Simulation summary

| Compound | Space group | Case | Theory | Remark | Common logarithm of the permeability coefficient in atoms per metre per second at 100 °C | Common logarithm of the permeability coefficient in atoms per metre per second at 400 °C | Common logarithm of the permeability coefficient in atoms per metre per second at 800 °C |
|---|---|---|---|---|---|---|---|
| CoAl intermetallic | Pm$\bar{3}$m, no. 221 | P hopping between interstitial positions, exposed to PH$_3$ and H$_2$ at 1 bar each, extrapolated from infinite dilution, ignoring compound formation | r2SCAN+rVV10 + harmonic transition-state theory on rescaled r2SCAN geometries and vibrations | not checked against measurements; run without spin, though r2SCAN would give the crystal moments; the small cell strains the interstitial, raising its energy; the small cell strains the saddle, raising its energy | -62.9 | -24.6 | -6.8 |
| molybdenum carbide Mo$_2$C | Pbcn, no. 60 | O hopping between interstitial positions, along the fastest direction [001], p(O$_2$) = 1 bar, assuming a dilute solution and no compound formation | RPBE + harmonic transition-state theory on rescaled r2SCAN geometries and vibrations | not checked against measurements; the lowest interstitial has a host atom off its site, which may take a high barrier to reach; in the undisturbed crystal it would dissolve less, bind to vacancies more strongly and perhaps move faster; reaching this path from the most stable site may cost more | 4.0 | 9.8 | 12.6 |
| Co | Fm-3m | Ar migration by the interstitial mechanism, ferromagnetic, under 1 bar of Ar, as if the solution stayed dilute and no compound formed | PBEsol + harmonic transition-state theory on rescaled RPBE geometries and vibrations | not checked against measurements; the small cell strains the interstitial, raising its energy; the small cell strains the saddle, raising its energy | -134.2 | -67.3 | -36.3 |